Simulation summary

compound; symmetry; method; result
ZrSi2-type HfSi2; -; r2SCAN, harmonic; "r²SCAN maximum phonon frequency ω_max 463 1/cm; lowest cell-doubling phonon frequency (r2SCAN, negative if imaginary) 75 1/cm; r2SCAN upper-to-lower edge frequency ratio of the lowest phonon band gap (1 if no gap) 1.223"
ErCoAl3; Pnma; r2SCAN, harmonic; "r²SCAN maximum phonon frequency ω_max 403 1/cm; lowest cell-doubling phonon frequency (r2SCAN, negative if imaginary) 41 1/cm; ω_upper/ω_lower of the lowest phonon gap (r2SCAN, 1 if none) 1.03; volumetric heat capacity at 298 K in the harmonic approximation (r2SCAN) 2.181 MJ/(m³·K)"